{"formula": "hydroxylated monoclinic HfO2(-111) (2.3 terminal and 2.3 bridging OH per nm²) with OH replaced by Br at 3.1 per nm²", "case": "recoil ejection of Br from the surface, kick along the outward normal to the Br atom, which has 2 Br-Hf bonds to the surface and lies 0.29 Å below the highest atom, 1.31 nm² cell at 0 K", "xc": "r²SCAN+rVV10 on r²SCAN geometries", "remark": "not checked against measurements", "frozen-atom removal energy (to take neutral Br far away with every atom frozen) [eV]": 5.31}